Within RPBE on rescaled PBEsol geometries, an unsupported (111) film with a thickness of 2.94 nm, made of Pt (Fm-3m) (thickness 13 ML, temperature 300 K, current direction [1-21]) (remark: not checked against measurements) is found to have a ballistic Landauer conductance per width of 65.3 G₀/nm, a ballistic conductance normalised to cross-sectional area of 1.69 ×10¹⁵ S/m², a Sharvin conductance per unit area relative to the bulk value of 0.828 and a σ/σ_bulk (same constant τ) of 0.712.
Within DFT (r2SCAN), an unsupported (001) film with a thickness of 0.64 nm, made of TiSi2 (Fddd) (3-atomic-layer slab, current in the [100] direction at 300 K, axes chosen so that a < b < c) (remark: not checked against measurements) is found to have a ballistic Landauer conductance per width of 5.07 G₀/nm, a ballistic conductance normalised to cross-sectional area of 0.615 ×10¹⁵ S/m², a Sharvin conductance per unit area relative to the bulk value of 0.919 and a σ/σ_bulk (same constant τ) of 0.495.
Within RPBE on rescaled r2SCAN geometries, a free-standing 2.38 nm thick (0001) film of Os (P63/mmc) (11 atomic layers, 300 K, current along [1-100]) (remark: not checked against measurements) is found to have a conductance per unit width in the ballistic limit (Fermi energy shifted by -0.2 eV) of 38.1 G₀/nm, a conductance per unit width in the ballistic limit (Fermi energy shifted by -0.1 eV) of 37.8 G₀/nm, a conductance per unit width in the ballistic limit (Fermi energy shifted by +0.1 eV) of 37.6 G₀/nm and a conductance per unit width in the ballistic limit (Fermi energy shifted by +0.2 eV) of 37.6 G₀/nm.
Within PBEsol + non-self-consistent spin-orbit coupling on rescaled r2SCAN geometries, an unsupported (111) film with a thickness of 1.78 nm, made of Ir (Fm-3m) (8 atomic planes, ordered array of 7.8 H adatoms per nm² on the upper surface, at 300 K, current flow in the [10-1] direction) (remark: not checked against measurements) is found to have a ballistic Landauer conductance per width of 30.0 G₀/nm, a ballistic conductance normalised to cross-sectional area of 1.31 ×10¹⁵ S/m², a Sharvin conductance per unit area relative to the bulk value of 0.675, a σ/σ_bulk (same constant τ) of 0.481 and a ballistic conductance relative to the clean film along the same crystal direction of 0.794.